Simulation summary

According to LDA, HSbS2 (space group C2/m) has a formation enthalpy of -0.3 eV/atom. According to SOGGA, Sc3Zr3VBi2 (space group P-62m) has a formation enthalpy of -0.3 eV/atom.